Calculated properties

An In atom (with a share of the trapped electrons; neighbours O at 2.10, 2.14, 2.33 and 2.48 Å; nearest metal Zn at 2.66 Å; 2.98 Å from the defect) at interstitial H (charge -1; as a hydroxyl; nearest metals Zn at 2.5 Å, In at 2.6 Å, Zn at 2.6 Å, In at 3.0 Å and Zn at 3.0 Å) in low-density a-InGaZnO4 model with ρ = 4.75 g·cm⁻³ was studied in LAK ΔSCF on r2SCAN geometries (remark: not checked against measurements; a learned potential made the glass; it may ionize in a larger cell; metals trap two of the electrons, and in HSE06 such forms are almost never as stable as charge +1; without the cell's charged background, about 0.2 eV higher per unit of positive charge), where its core-level In 3d binding-energy shift (relative to its element's mean in the defect-free film) equals -0.88 eV.
Ba3Ga2Al3 (P63/mmc) (r2SCAN structure) was studied in PBEsol, where its mean Fermi velocity equals 3.96 ×10⁵ m/s.
the reaction Mo(HN(CH3)2)(N(CH3)2)3(NH)* → Mo(N(CH3)2)3(NH)* + HN(CH3)2* on Mo/N-terminated β-Mo2N(001) was studied in optB88-vdW//rev-vdW-DF2 (remark: the same calculation in rev-vdW-DF2 missed its lab check; the barrier may be too low, as DFT didn't follow the whole path; a much lower path may exist; the saddle is mainly another motion than the bond's breaking), where its activation barrier from the adsorbed reactant equals 1.82 eV.
the gas-phase dissociative ionization e⁻ + BH3(PMe3) → BH3 + PMe3⁺ + 2 e⁻ was studied in B2GP-PLYP-D3(BJ)//ωB97X-D3(BJ) (remark: not checked against measurements), where its thermochemical threshold energy at 0 K equals 9.28 eV.
Within r2SCAN ΔSCF on r2SCAN+rVV10 geometries, a C atom (in C2H5Al; bonded to 3 H and C) of the adsorbed product of the step O-H* + O-AlEt2* → (O)2AlEt* + C2H6 (earlier: AlEt3 monomer binds at O-H and loses Et as C2H6) on hydroxylated α-Al2O3(0001) (15.3 bridging OH/nm²) (coverage 0.73 × 10¹⁴ cm⁻²) (remark: not checked against measurements; the product may have lower forms) is found to have a core-level C 1s binding-energy shift (relative to C bonded to 3 H and C in gaseous AlEt3) of -1.07 eV, an initial-state part of the C 1s shift (relative to C bonded to 3 H and C in gaseous AlEt3) of -0.41 eV and a final-state (screening) part of the C 1s shift (relative to C bonded to 3 H and C in gaseous AlEt3) of -0.66 eV.
Within r2SCAN, the 13 O atoms (those within 4 Å of the defect) at interstitial H (charge -1; as H on metal; nearest metals Zn at 1.7 Å, Zn at 1.8 Å, In at 2.1 Å, In at 3.1 Å and In at 3.3 Å) in amorphous mixed oxide of indium, gallium and zinc in the atomic proportions 2:1:1 (remark: not checked against measurements; a learned potential made the glass; usually not the lowest form at this charge; without the cell's charged background, about 0.2 eV higher per unit of positive charge) is found to have a mean initial-state O 1s binding-energy shift (relative to the same atoms without the defect) of -0.09 eV.
gaseous Se(iPr)Cl (name: chloro(isopropyl)selenium) was studied in binary-encounter-Bethe (BEB) theory on Hartree-Fock orbitals with an ωB97M-V threshold (remark: not checked against measurements), where its total electron-impact ionization cross section at 70 eV equals 15.1 Å², its total electron-impact ionization cross section at 100 eV equals 14.5 Å², its total electron-impact ionization cross section at 200 eV equals 11.2 Å², its total electron-impact ionization cross section at 500 eV equals 6.42 Å² and its total electron-impact ionization cross section at 1000 eV equals 3.85 Å².
a free-standing (001) film of 8 cation layers cut from monoclinic (P21/c) HfO2 (with 2 × (O replaced by 2 F) on each face per 26 Å² cell) was studied in one-shot HSE06 on r2SCAN+rVV10 orbitals and geometries (remark: not checked against measurements; the k-mesh can miss a band edge), where its ionisation energy (mean of both faces) equals 10.27 eV, its electron affinity (mean of both faces) equals 4.43 eV and its calculated band gap (counting any surface states) equals 5.84 eV.
The γ-line for a rigid shift of 1/3[1-100] on the (0001) plane of zinc oxide (P63mc) (glide set, εxx = εyy = −2% with z along the slip-plane normal) was studied in r2SCAN (remark: not checked against measurements), where its unstable stacking fault energy (relaxed only along the normal) equals 1077 mJ/m², its fraction of the slip at the energy's maximum (relaxed only along the normal) equals 0.5, its greatest restoring stress (relaxed only along the normal) equals 19.22 GPa and its fault energy after the whole slip (relaxed only along the normal) equals 48.2 mJ/m².
Within a collision-limit estimate on ωB97M(2)//PBE0-D3(BJ), the gas-phase reaction BCl2 → BCl + Cl (remark: not checked against measurements) is found to have a log10 of an upper bound on the high-pressure rate constant in s⁻¹ (200 °C) of -21.6, a log10 of an upper bound on the high-pressure rate constant in s⁻¹ (300 °C) of -15.1 and a log10 of an upper bound on the high-pressure rate constant in s⁻¹ (400 °C) of -10.6.
Within r2SCAN on rescaled PBEsol geometries, brittle cleavage on a (0001) plane containing an interstitial carbon layer in cobalt (P63/mmc) (4.78 C atoms/nm² (1 per 4 primitive surface cells), charge-neutral supercell, cleaved between atomic layers 1.98 Å apart) (remark: not checked against measurements) is found to have a change in the relaxed work of separation per C atom (its segregation energy from the crystal to the new surface, negative if it embrittles) of 0.17 eV, a relative change in the relaxed work of separation (from the pure crystal's) of 3.0 % and a relaxed work of separation (both faces together) of 4.51 J/m².
O vacancy with added N near the amorphous HfO2/amorphous In3GaZn2O8 interface (within non-crystalline HfO2, 0.0 Å from interface no. 2) was studied in HSE06 (remark: one site in one model), where its net spin moment (charge state -1) equals 0.00 μB, its length of the N atom's shortest bond, to Zn (charge state -1) equals 1.964 Å and its intrinsic atomic orbital (IAO) charge of the N atom (charge state -1) equals -1.16 e.